Simulation summary

Task: estimate the DFT-r2SCAN result for GaHf2C (space group P6_3/mmc).
Answer: ε_misfit on 4H-SiC(0001) (best match with symmetry retained) 6.1 %, minimum matching area on 4H-SiC(0001) within 2% lattice mismatch 172 Å², epitaxial strain on 4H-SiC(0001) at the optimal symmetry-conserving simple lattice match 6.1 % and in-plane strain for the closest simple match to a 4H-SiC(0001) substrate 6.1 %

Task: estimate the DFT-r2SCAN result for yttrium(III) fluoride (space group P-3c1).
Answer: ε_misfit on 4H-SiC(0001) (best match with symmetry retained) 9.0 %, minimum matching area on 4H-SiC(0001) within 2% lattice mismatch 156 Å², epitaxial strain on 4H-SiC(0001) at the optimal symmetry-conserving simple lattice match 9.0 % and in-plane strain for the closest simple match to a 4H-SiC(0001) substrate 9.0 %

Q: What does DFT-r2SCAN give for ordered LiTa0.25Nb0.75O3 (space group R3)?
A: The ε_misfit on 4H-SiC(0001) (best match with symmetry retained) is 3.8 %, the minimum matching area on 4H-SiC(0001) within 2% lattice mismatch is 156 Å², the epitaxial strain on 4H-SiC(0001) at the optimal symmetry-conserving simple lattice match is 3.8 % and the in-plane strain for the closest simple match to a 4H-SiC(0001) substrate is 3.8 %.

Task: estimate the DFT-r2SCAN result for Y5Zr3N8 (space group R-3m).
Answer: ε_misfit on 4H-SiC(0001) (best match with symmetry retained) 8.4 %, minimum matching area on 4H-SiC(0001) within 2% lattice mismatch 156 Å², epitaxial strain on 4H-SiC(0001) at the optimal symmetry-conserving simple lattice match 8.4 % and in-plane strain for the closest simple match to a 4H-SiC(0001) substrate 8.4 %

Task: estimate the DFT-r2SCAN result for Hf3Y5N8 (space group R-3m).
Answer: ε_misfit on 4H-SiC(0001) (best match with symmetry retained) 7.8 %, minimum matching area on 4H-SiC(0001) within 2% lattice mismatch 156 Å², epitaxial strain on 4H-SiC(0001) at the optimal symmetry-conserving simple lattice match 7.8 % and in-plane strain for the closest simple match to a 4H-SiC(0001) substrate 7.8 %

Q: What does DFT-r2SCAN give for double perovskite barium indium tantalate?
A: The ε_misfit on 4H-SiC(0001) (best match with symmetry retained) is 4.8 %, the minimum matching area on 4H-SiC(0001) within 2% lattice mismatch is 172 Å², the epitaxial strain on 4H-SiC(0001) at the optimal symmetry-conserving simple lattice match is 4.8 % and the in-plane strain for the closest simple match to a 4H-SiC(0001) substrate is 4.8 %.